(0001) surface of β-Si3N4 bearing 6.0 NH2 and 6.0 NH per square nanometer, band of the twist of NH2 bonded to Hf and Si (mixed with the wag of NH2 bonded to Hf and Si; one mode per cell) at the reacting site after the step N-H* + HfI4 → N-HfI3* + HI, 1.5 nm² surface cell; DFT-PBEsol (remark: not checked against measurements; the product may have lower forms; rough, from few k-points); IR band intensity per simulation cell (sum over both field directions parallel to the surface): 82 km/mol
4H-SiC(0001) fully terminated by H on the top-layer Si atoms, one per atom, reaction Si-H* + InMe3 → Si-InMe2* + CH4 (ligand exchange on a hydrogen-ended surface), cell area 0.98 nm²; HSE06-D3(BJ)//r2SCAN+rVV10 (remark: on the hexagonally stacked one of this polytype's two terraces); lowest unoccupied orbital energy of the slab on the vacuum scale after the step, once any gaseous product has left: -2.98 eV